Simulation summary

1. OII-HfO2, compare: structure: PBE against the same structure PBE energy relative to the lower-energy structure reported in the trial 137 meV atom⁻¹
2. c-Zr3N4 (I-43d), compare: structure: PBE against the same structure PBE energy relative to the lower-energy structure reported in the trial 51 meV atom⁻¹
3. ThTe2 (P-3m1), compare: structure: PBE against the same structure PBE energy relative to the lower-energy structure reported in the trial 27 meV atom⁻¹
4. GdPtSn (F-43m), compare: structure: PBE against the same structure PBE energy relative to the lower-energy structure reported in the trial 89 meV atom⁻¹
5. TiNiSi (F-43m), compare: structure: PBE against the same structure PBE energy relative to the lower-energy structure reported in the trial 84 meV atom⁻¹
6. ScOs2 (Fd-3m), compare: structure: PBE against the same structure PBE energy relative to the lower-energy structure reported in the trial 70 meV atom⁻¹